tetragonal CuGaHg₂Se₄ (I4̄2m) by PET-OMAD-S (machine-learned potential) -> shear modulus (VRH average) 19.28 GPa, Young's modulus E in the Hill approximation 52.03 GPa, C11 70.73 GPa, C12 49.07 GPa, C13 50.62 GPa, C33 75.99 GPa
tetragonal AgAl₂NiRu (I4mm), +0.75% isotropic strain within the (001) plane by LDA (VWN) -> density of states within about 0.2 eV of the Fermi energy 0.397 states/eV per atom
spinel GeNi₂O₄, P = 12 GPa by r2SCAN -> maximum site-projected spin moment 1.665 μ_B [experiment: GeNi2O4 (spinel, Fd-3m) at ambient pressure: ordered moment 2.2 μB (for Ni, neutron diffraction)]
tetragonal AuGa₃La (I4mm) by PBEsol -> computed band gap 0.00 eV
Cu2AlBS4 (I-4) by PBEsol -> V/N 15.8 Å³ per atom
trigonal CrF₆Sr (P312) by PBEsol+U -> computed band gap 1.22 eV
monoclinic MgPt₂Si₂ (C2/m) by r2SCAN+rVV10 -> density of states within about 0.2 eV of the Fermi energy 0.260 states/eV per atom
AgGeSeS2 (C2/m) by rVV10 (remark: without LO-TO splitting) -> highest optical phonon frequency at Γ 369 cm⁻¹